Simulation summary

We ran DFT-r2SCAN on EuNiGa6 (space group P4/mmm, No. 123) and found that its bulk modulus B is 81 GPa.
We ran DFT-PBEsol on K2PdMg2Cl8 (space group C2/m, No. 12) and found that its average distance from the Mg site to its 2 nearest neighbors is 2.391 angstrom.
When BaScLiTe3 (space group P21/m, No. 11) is calculated with DFT-r2SCAN, the ΔE_f is -1.62 eV per atom.
We ran MS0 on SnPSe (space group Immm, No. 71) (remark: doubtful: it includes the strain energy of another functional's geometry) and found that its ΔE_f is 0.15 eV per atom.
We ran DFT-PBEsol on Mg4RhPd2Ag (space group R-3m, No. 166) and found that its ΔE_f is -0.51 eV per atom.
We ran evGW0@r2SCAN on Se2Br (space group C2/m, No. 12) (with the lattice vectors of Se2Cl) and found that its calculated band gap is 1.17 eV.
When RbCuMnTe2 (space group I-4m2, No. 119) (-2.4% uniaxial deformation along [001]) is calculated with DFT-HSE06, the highest spin moment of any atom is 4.448 μ_B, the E_strain is 1.791 meV per atom and the uniaxial stress (+ tensile, − compressive) is -0.737 GPa.
When WV3O8 (space group Cmmm, No. 65) (-2% isotropic strain within the (001) plane) is calculated with PET-OMat-S (machine-learned potential), the E_strain is 7.730 meV per atom and the average in-plane stress (σ_xx + σ_yy)/2 (tensile > 0) is -5.819 GPa.
When NbW2Pt2Al4 (space group C222, No. 21) (at 4 GPa) is calculated with DFT-PBEsol (remark: doubtful: the average over energy may be far from the value at the Fermi level itself, and can even change the other way), the density of states within about 0.2 eV of the Fermi energy is 0.704 states/eV per atom.
When Sr3Ga (space group P4/mmm) is calculated with DFT (LDA), the bulk modulus B is 24 GPa.
We ran rSCAN on Cs2TlBiCl6 (space group Fm-3m, No. 225) and found that its ΔE_f is -1.63 eV per atom.
We ran DFT-r2SCAN on CuMo8 (space group I4/mmm, No. 139) (+1.5% uniaxial deformation along [110]) and found that its average transverse strain is -0.512 %.
When Si2S3Se (space group P-1) (P-1 order with 50% unlike pairs) is calculated with rev-vdW-DF2, the electron effective mass is 0.89 m_0.
When Pt3IrGe4 (space group C2/m) is calculated with WC, the density of states within about 0.2 eV of the Fermi energy is 0.336 states/eV per atom.
When Zr3Pt2NiGe3 (space group P3m1, No. 156) (-0.5% isotropic strain within the (11-20) plane) is calculated with DFT-r2SCAN (remark: doubtful), the electron effective mass is 1.17 m_0.
We ran MEAM (force field) on C (space group C2/m, No. 12) (+0.5% uniaxial deformation along [100]) (remark: doubtful: it relaxed to a cell whose proportions differ from the given one's by over 8%) and found that its E_strain is 0.079 meV per atom and its uniaxial stress (+ tensile, − compressive) is 0.944 GPa.
We ran revTPSS on MgSc2Fe (space group P4/mmm, No. 123) (-1% isotropic strain within the (001) plane) and found that its cell volume per atom is 18.7 Å^3/atom.
When RePt3 (space group P63/mmc) is calculated with DFT-HSE06 (remark: without LO-TO splitting), the ω_max(Γ) is 192 cm-1.
We ran MS-PBEl on CsTiI3 (space group P63/mmc) (+2% biaxial strain in the (10-10) plane) (remark: doubtful: the cells may be in different spin or electronic states, so their differences needn't come from the stated change) and found that its density of states within about 0.2 eV of the Fermi energy is 0.528 states/eV per atom.
When alpha-CTa2 (space group P-3m1, No. 164) (at 7.5 GPa) is calculated with DFT-r2SCAN, the volume change is -2.564 %.
When CdPt2Al (space group P4/mmm, No. 123) is calculated with DFT-r2SCAN, the bulk modulus B is 173 GPa.
When In2Si2O7 (space group Fd-3m) (+1% biaxial strain in the (001) plane) is calculated with revM06, the calculated lowest direct band-gap energy E_dir is 6.255 eV.
When La2Fe2O3S2 (space group I4/mmm, No. 139) (-1.2% uniaxial deformation along [110]) is calculated with DFT-PBEsol, the cell volume per atom is 15.4 Å^3/atom.
We ran DFT-r2SCAN on RbB3S5 (space group P1, No. 1) and found that its electron effective mass is 1.09 m_0.